First-principles data

KLaNb2O6 [P4/mmm], +1% biaxial strain in the (100) plane by DFT (PBE) → density of states within about 0.2 eV of the Fermi energy 0.303 states/eV per atom, E$_{strained}$ − E$_{unstrained}$ 2.860 meV atom⁻¹, direction-averaged in-plane stress σ$_{ip}$ (positive for tension) 3.590 GPa
intermetallic CoCu [Pmmn, No. 59] by RPBE → density of states within about 0.2 eV of the Fermi energy 0.920 states/eV per atom, ⟨v$_{F}$⟩ 3.080 10⁵ m/s, degree of spin polarisation around E$_{F}$ -65.77 %, maximum site-projected spin moment 1.665 μ_B
titanium nitride TiN, on the lattice of HfN by DFT (PBE) → density of states within about 0.2 eV of the Fermi energy 0.577 states/eV per atom, ⟨v$_{F}$⟩ 5.527 10⁵ m/s
ZrWTe8 [P422], -2% biaxial strain in the (110) plane by DFT (PBE) → density of states within about 0.2 eV of the Fermi energy 0.285 states/eV per atom
tantalum niobium nitride Ta$_{2}$Nb$_{3}$N$_{5}$ [C2/m, No. 12], at 4 GPa by DFT (r2SCAN) → density of states within about 0.2 eV of the Fermi energy 0.334 states/eV per atom
Bi$_{2}$O$_{2}$Te [I4/mmm, No. 139] by DFT (PBE) → density of states within about 0.2 eV of the Fermi energy 0.049 states/eV per atom
scandium vanadium aluminum arsenide ScVAlAs [Pm, No. 6], +3.38% shear strain between [100] and [010] by DFT (PBEsol) → density of states within about 0.2 eV of the Fermi energy 0.492 states/eV per atom, E$_{strained}$ − E$_{unstrained}$ 3.420 meV atom⁻¹, shearing stress (τ) 1.974 GPa
strontium copper oxide SrCu$_{2}$O$_{3}$ [Cmmm, No. 65], -3.6% biaxial strain in the (010) plane by r²SCAN+D3(BJ) → density of states within about 0.2 eV of the Fermi energy 0.321 states/eV per atom